ωB97M-V//ωB97X-D3(BJ) predicts that the fragmentation of gaseous GeClBr3⁺ to GeClBr2⁺ and a neutral Br atom (remark: not checked against measurements) has a ΔE of dissociation at 0 K of 0.86 eV.
r2SCAN+rVV10 predicts that wurtzite-structure GaN with 16.7% of its cation sites occupied by B ((0001) film, biaxial strain ε = +2%, one quasi-random cation arrangement in a Ga40B8N48 cell) (remark: the same calculation in HSE06 missed its lab check) has a calculated VBM–CBM gap (counting any defect levels) of 2.2 eV.
r2SCAN+rVV10 gives CH3F adsorbed on bare Mo(110) (coverage 0.89 per nm², intact) (remark: this method missed its lab check) an Ead (negative values indicate attraction to the surface) of -0.46 eV.
harmonic transition-state theory on RPBE//rev-vdW-DF2 gives the reaction Al(EtCp)Cl2* → Al(EtCp)Cl* + Cl* on Al/Ni-terminated NiAl(110) a log10(k1/s⁻¹), forward step, T = 200 °C of 10.5, a log10(k1/s⁻¹), forward step, T = 300 °C of 10.9, a log10(k1/s⁻¹), forward step, T = 400 °C of 11.2, a log₁₀(k_−1/s⁻¹), reverse step, per site with θ = 1 for each reacting adsorbate, T = 300 °C of 12.2 and a base-10 logarithm of the reactive sticking coefficient at 300 °C of -5.3.
r2SCAN+rVV10 predicts that Hf-substituted perovskite SrTiO3 (1 Hf on Ti sites per 4 formula units) (fully strained epitaxial (001) film on LaNiO3, P4 phase) (remark: not checked against measurements; for one orientation of the dopants) has an effective CN of Hf atoms of 5.9, a maximum displacement d_max of Hf from its ideal site of 0.04 Å, an average bond length dav of Ti of 1.920 Å, a length of the shortest bond to any titanium atom of 1.843 Å, an effective CN of Ti atoms of 5.6 and a maximum displacement d_max of Ti from its ideal site of 0.18 Å.
ωB97X-D3(BJ) gives gaseous Se(CF3)2⁺ (doublet, cation of: bis(trifluoromethyl)selenium) a net atomic charge of selenium in the Hirshfeld scheme of 0.55 e, a Hirshfeld charge on each trifluoromethyl ligand of 0.23 e, a Hirshfeld spin on Se of 0.93 and a Hirshfeld spin population on each trifluoromethyl ligand of 0.03.
optB88-vdW//rev-vdW-DF2 gives the reaction MoO(OH)Br2* → MoOBr2* + OH* on Si-terminated Mo3Si(110) (remark: this method puts whole depositions too far uphill) a ΔrE for separately adsorbed species of -0.03 eV.
DD-RSH-CAM predicts that Sb on the Ga site in wurtzite GaN has a nearest-neighbour distance dNN of Sb (neighbour: N), charge +2 of 1.97 Å, a Sb displacement from the ideal lattice site, charge state +2 of 0.02 Å, a nearest-neighbour distance dNN of Sb (neighbour: N), charge +1 of 2.05 Å, a Sb displacement from the ideal lattice site, charge state +1 of 0.02 Å, a nearest-neighbour distance dNN of Sb (neighbour: N), charge 0 of 2.06 Å and a Sb displacement from the ideal lattice site, charge state 0 of 0.06 Å.
r2SCAN gives an O atom (bonded to 1 In, 1 Ga and 1 Zn; to 1 In, 1 Ga and 2 Zn without the defect; 1.61 Å from the defect) at interstitial H (charge +1; as a hydroxyl; nearest metals Zn at 2.3 Å, Ga at 2.4 Å, Ga at 2.7 Å, Zn at 2.9 Å and Zn at 3.1 Å) in non-crystalline In–Ga–Zn oxide with [In]:[Ga]:[Zn] = 1:1:2 (remark: such values missed their lab check; a learned potential made the glass; includes a lasting rearrangement of the glass) a ¹⁷O C_Q of -4.03 MHz and an asymmetry ηQ of the quadrupole coupling tensor of 0.54.
optB88-vdW//rev-vdW-DF2 predicts that a (101)-oriented surface of Rh2Si (Pnma) (outer planes as cut: Rh/Si/Rh/Rh at depths of 0.0/0.4/0.6/0.8 Å, axes: 5.5 × 3.9 × 7.4 Å) (remark: not checked against measurements) has a surface energy per unit area of 2.3 J/m².
DD-PBE0 on HSE06 geometries gives Mg on the Al site in α-Al2O3 (R-3c) (charge +1, spin 1, about C1 symmetry, nucleus: Al with 6 O at 1.82 to 1.98 Å, 1.87 Å from the atom with the most spin) an aluminum-27 nuclear quadrupole coupling eQV_zz/h of -2.52 MHz and a N↑ − N↓ in the atom's Voronoi cell of -0.009 electrons.
ωB97M(2)//PBE0-D3(BJ) predicts that the gas-phase reaction Ca(mmp)2 → Ca(mmp) + mmp (mmp: 1-methoxy-2-methyl-2-propoxo) (remark: not checked against measurements) has an enthalpy of bond dissociation at 298 K of 457.1 kJ mol⁻¹.
HSE06 on r2SCAN+rVV10 geometries gives (Gd, Ta) co-doped monoclinic HfO2 (P21/c) with 12.5% Gd and 12.5% Ta on the cation sites (zero stress, one Hf24Gd4Ta4O64 special quasirandom structure (SQS)) (remark: not checked against measurements) a ΔE relative to the polar Pca2_1 phase of -41.7 meV per formula unit.
a collision-limit estimate on CCSD(T)//PBE0-D3(BJ) gives the gas-phase reaction [Ga(OMe)]2 → 2 Ga(OMe) (remark: not checked against measurements) an upper bound on log10(k∞/s⁻¹) at 200 °C of 4.5, an upper bound on log10(k∞/s⁻¹) at 300 °C of 6.8 and an upper bound on log10(k∞/s⁻¹) at 400 °C of 8.5.
r2SCAN+rVV10 gives one Ta atom on free-standing pristine monolayer 1H-MoSe2 (at its deepest site) (remark: a lower state that displaces an atom of the sheet isn't counted) a vertical distance from the sheet midplane of 0.00 Å, a Bader charge on the Ta atom of 1.44 e, a Hirshfeld spin moment of Ta of 0.14 Bohr magnetons, a total magnetization of 1 Bohr magnetons, a minimum Ta–Se separation of 2.50 Å and a minimum Ta–Mo separation of 2.55 Å.
ωB97M-V//ωB97X-D3(BJ) gives gaseous Sn(SiH3)4 (name: tetrakis(silyl)tin) a Si 3p component of the MO hosting the attached electron after geometry relaxation of the anion of 36 %, a Sn 5p component of the MO hosting the attached electron after geometry relaxation of the anion of 20 %, a Si 3s component of the MO hosting the attached electron after geometry relaxation of the anion of 15 %, a Sn 5s component of the MO hosting the attached electron after geometry relaxation of the anion of 15 %, a H 1s component of the MO hosting the attached electron after geometry relaxation of the anion of 9 % and a fraction of the relaxed anion's excess-electron orbital outside the occupied free-atom shells of 4 %.
optB88-vdW//rev-vdW-DF2 predicts that the reaction Ru(cyclo[CCHCHCHCH])* → Ru* + cyclo[CCHCHCHCH]* on Ru/Si-terminated CsCl-type RuSi(110) (remark: the same calculation in rev-vdW-DF2 missed its lab check; no saddle, and the path may rise further) has a forward barrier on the proposed reaction coordinate, measured from the adsorbed reactant of 1.60 eV.
r2SCAN-D4//PBE0-D3(BJ) gives the gas-phase reaction Mo(CO)5(py) → Mo(CO)4(py) + CO (py: pyridine) (remark: this method missed its lab check) an enthalpy of bond dissociation at 298 K of 163.0 kJ mol⁻¹.
B3LYP-D4/C-PCM gives the eighth transition state in the aqueous cleavage of the Si-N bond of Si(NH2)2F-NHSiH3 (a cluster model of silicon nitride) by water (helped by H3PO4) (3 further explicit waters, etchant at 1 mol/L, associative path; at this point: Si-N breaks) an interatomic distance r(Si-N) for the bond to the departing group of 2.958 Å and an imaginary frequency magnitude of 82 cm^-1.
ωB97M-V//r2SCAN+rVV10 predicts that the reaction O-H* + O-ZnEt* → (O)2Zn* + C2H6 (later ligand exchange; following O-H* + ZnEt2 → O-ZnEt* + C2H6; the grafted Zn is bonded to two O of the surface) on non-crystalline InGaZnO4 with 6.9 surface OH per nm² (periodic surface cell, 1.16 nm²) (remark: not checked against measurements; one patch of a glass that a learned potential made) has a reaction energy to infinitely separated products (best site among those sampled) of 1.20 eV.
ωB97M-V//ωB97X-D3(BJ) gives the gas-phase dissociative electron attachment e⁻ + GaBrI → GaI⁻ + Br (remark: not checked against measurements) a thermochemical onset at 0 K of 1.06 eV.
DD-PBE0 on HSE06 geometries gives an oxygen divacancy in polar orthorhombic HfO2 (Pca21) (charge -1, spin 1/2, on the O site with 4 Hf at a mean 2.18 Å and the O site with 4 Hf at a mean 2.18 Å, about C1 symmetry, nucleus: Hf with 6 O at 2.06 to 2.22 Å, 3.4 Å from the atom with the most spin) (remark: hardly checked against measurements for such a metal; this charge is never the stable one; the electron may be partly the host's own; the orbital term is left out, and may be large; the isotropic part lacks core polarization) an A_iso(¹⁷⁷Hf) of -14.4 MHz and a ¹⁷⁷Hf anisotropic hyperfine parameter b (A∥ = a + 2b) of 1.48 MHz.
r2SCAN gives a-SiO2 of ordinary density, built by bond switching, containing one interstitial Mg atom (EF − E_VBM = Eg/2) (remark: not checked against measurements; the glass is a bond-switching model) a stable charge state q of 2 e.
PBE0-D3(BJ)/SMD//B3LYP-D4 predicts that the HCl + Si(OH)(NHSiH3)3 reaction yielding SiH3(NH2) + SiCl(OH)(NHSiH3)2 in water (purely implicit solvation in pure water, undissociated molecules at 1 M) (remark: checked against only a few measurements) has a free-energy change ΔG from reactants to products at 25 °C of -31.5 kJ mol⁻¹.
r2SCAN-D4//ωB97X-D3(BJ) predicts that gaseous Co(CO)(NO)(CNMe) (name: carbonyl(methyl isocyanide)(nitrosyl)cobalt) (remark: not checked against measurements) has an adiabatic ionization potential of 7.02 eV and an electron affinity (vertical) of 0.85 eV.
HSE06 gives LaCoGe3 (I4mm) (r2SCAN-relaxed structure) an average Fermi velocity of 6.69 ×10⁵ m/s.
rev-vdW-DF2 predicts that an ordered monolayer of the sulfonic acid C10H5F17O3S (R-SO3H → RSO3* + H*, R = 1H,1H,2H,2H-perfluorodecyl, H* on a surface anion) on bare monoclinic WO3(001) (1.84 molecules per nm², 1 per cell) (remark: not checked against measurements; protons moved, so the layer isn't quite the equation's product) has a monolayer formation energy per molecule from the uncoated substrate and the vapor (negative values favorable) of -1.96 eV and an area-normalized reaction energy with respect to the uncoated substrate and the vapor (negative values favorable) of -3.6 eV/nm².
r2SCAN gives N on O's site in amorphous In-Ga-Zn oxide (In:Ga:Zn = 5:1:6) (charge -1, as a nitride ion, with N bonded to Zn at 1.90 Å, Zn at 1.94 Å, Zn at 1.97 Å, In at 2.10 Å) (remark: a learned potential made the glass) a harmonic wavenumber of the highest localised defect vibration (host immobilised) of 660 cm^-1 and a Bader charge on that N atom of -1.50 e.
scalar-relativistic r2SCAN predicts that an isolated neutral C–Ni atom pair (lowest-lying state found, unrestricted orbitals) has a spin-squared expectation value ⟨S²⟩ at 0.8 Å of 2.00, a spin-squared expectation value ⟨S²⟩ at 0.9 Å of 2.00, a spin-squared expectation value ⟨S²⟩ at 1 Å of 2.00, a spin-squared expectation value ⟨S²⟩ at 1.1 Å of 2.01, a spin-squared expectation value ⟨S²⟩ at 1.2 Å of 0.00 and a spin-squared expectation value ⟨S²⟩ at 1.3 Å of 0.00.
LAK + Boltzmann transport with a constant mean free path gives SrNi2Al9 (P6/mmm) (r2SCAN-relaxed structure) (remark: not checked against measurements) an orbital magnetoresistance with the field perpendicular to the current (three-axis average, field × mean free path = 100 T nm) of 1.9 %, an orbital magnetoresistance with the field perpendicular to the current (three-axis average, field × mean free path = 1000 T nm) of 52 %, an ordinary (orbital) longitudinal magnetoresistance averaged over three axes at a field–mean-free-path product of 100 T nm of 0.78 % and an ordinary (orbital) longitudinal magnetoresistance averaged over three axes at a field–mean-free-path product of 1000 T nm of 16 %.
r2SCAN gives B on the Si site next to a Cu interstitial in α-quartz SiO2 (P3221) (charge 0, C1 symmetry, local vibrational mode: the 2nd highest of 4, in a phonon gap) (remark: its lab check passed, but had no case like this) a Δω_harm (¹¹B→¹⁰B at defect B) of 17.1 cm^-1.
RPBE gives a Si dangling bond back-bonded to three Si atoms near the HfSiO4/Si(001) interface (0.6 Å into the Si from interface 1, the upper (001) face of Si against HfSiO4, total charge 0, reaction: Si• + HF → Si-F + H) (remark: one path at one site in one model; the released atom ends up bonded, not free; not checked against measurements) a reaction energy ΔEr (EFS − EIS) of 0.85 eV.